Calculated properties

[r2SCAN-D4//ωB97X-D3(BJ)] the gas-phase dissociation nBuSH → CH2CH2SH + C2H5, parent molecule: 1-butanethiol (remark: not checked against measurements): bond dissociation energy at 0 K = 3.26 eV